DFT-PBE gives NiCu (Pm-3m) a net magnetic moment μ of 0.09 μB/atom.

rev-vdW-DF2 predicts that ScGe2SbTe5 (P3m1) (+3% biaxial strain in the (0001) plane) has a lattice parameter a of 4.341 angstrom, a unit cell dimension c of 16.64 angstrom, a ρ of 5.809 g/cm³, a mean nearest-neighbour (NN) spacing of 2.963 angstrom, a d$_{min}$(Sc–first shell) of 2.914 angstrom and a maximum first-shell Sc–neighbour separation r$_{max}$ of 3.047 angstrom.